Simulation summary

compound, space group, system, method, remark, result
alpha-quartz GeO2, P3121, "Mg on Ge's site, net spin 1 μB at charge +1 and 0 μB at charge 0", DD-r2SCAN + one-dimensional multiphonon theory with HSE06 coupling, "it has rearranged away from the named sites; the same atoms are lower as another defect; from an extrapolated curve; such values missed their lab check badly, and real capture can be far faster", hole capture cross section by direct multiphonon emission at 300 K for the defect in charge state 0 9.2e-20 cm²
4H-SiC, P63mc, "Be on Si's site next to Ti on Si's site, on the hexagonal site of Si and the quasi-cubic site of Si, net spin 2 μB at charge 0 and 1 μB at charge -1", HISS + one-dimensional multiphonon theory with HSE06 coupling, "the spin is unsure; from an extrapolated curve; near or past the s-wave limit, so it only shows fast capture; such values missed their lab check badly, and real capture can be far faster", hole capture cross section by direct multiphonon emission at 300 K for the defect in charge state -1 6.2e-13 cm²
diamond cubic Si, -, "gallium-sulfur pair (Ga(Si)–S(Si)), net spin 0 μB at charge +1 and 1 μB at charge 0", HSE06 + one-dimensional multiphonon theory, "from an extrapolated curve; other routes probably dominate; such values missed their lab check badly, and real capture can be far faster", "electron capture cross-section σ_n at 300 K via direct multiphonon emission, defect charge q = +1 before capture 6.6e-15 cm²; electron capture cross-section σ_n at 150 K via direct multiphonon emission, defect charge q = +1 before capture 3.4e-15 cm²; electron capture cross-section σ_n at 450 K via direct multiphonon emission, defect charge q = +1 before capture 1e-14 cm²; nonradiative electron capture coefficient at 300 K, direct multiphonon emission, for a center initially in charge state +1 1.4e-07 cm³/s; activation energy of the electron capture cross-section near 300 K, charge state +1 0.03 eV"
InGaZnO4, P2/m, "magnesium-vacancy pair (Mg(Zn)–V(Zn)), with its cations ordered, net spin 1 μB at charge +1 and 0 μB at charge 0", DD-r2SCAN + one-dimensional multiphonon theory with HSE06 coupling, "one charge is never the lowest (negative U); from an extrapolated curve; near or past the s-wave limit, so it only shows fast capture; such values missed their lab check badly, and real capture can be far faster", hole capture cross section by direct multiphonon emission at 300 K for the defect in charge state 0 1.2e-14 cm²
B4 ZnO, -, "substitutional tellurium on the oxygen site (Te(O)), net spin 1 μB at charge +1 and 0 μB at charge 0", DD-r2SCAN + one-dimensional multiphonon theory with HSE06 coupling, "other routes probably dominate; such values missed their lab check badly, and real capture can be far faster", "electron capture cross-section σ_n at 300 K via direct multiphonon emission, defect charge q = +1 before capture 9.4e-24 cm²"
c-In2O3, -, "tin-vacancy pair (Sn(In)–V(In)), on the In site with 6 O neighbours at a mean 2.18 Å and the In site with 6 O neighbours at a mean 2.19 Å, net spin 2 μB at charge +2 and 1 μB at charge +1", r2SCAN + one-dimensional multiphonon theory with HSE06 coupling, "one charge would lose its carrier to a band; the host also self-traps holes; the repulsion is overstated; such values missed their lab check badly, and real capture can be far faster", hole capture cross section by direct multiphonon emission at 300 K for the defect in charge state +1 3.6e-23 cm²
rhombohedral LaAlO3, R-3c, "vacancy of Al, net spin 1 μB at charge 0 and 0 μB at charge -1", HISS + one-dimensional multiphonon theory with HSE06 coupling, "the same atoms are lower as another defect; one charge is never the lowest (negative U); near or past the s-wave limit, so it only shows fast capture; such values missed their lab check badly, and real capture can be far faster", hole capture cross section by direct multiphonon emission at 300 K for the defect in charge state -1 8.2e-14 cm²
tetragonal SrTiO3, -, "substitutional molybdenum on the titanium site (Mo(Ti)), net spin 1 μB at charge +1 and 2 μB at charge 0", HISS + one-dimensional multiphonon theory with HSE06 coupling, "depends on the cell's size; may include a distortion of the host itself; near or past the s-wave limit, so it only shows fast capture; such values missed their lab check badly, and real capture can be far faster", "electron capture cross-section σ_n at 300 K via direct multiphonon emission, defect charge q = +1 before capture 4.3e-14 cm²"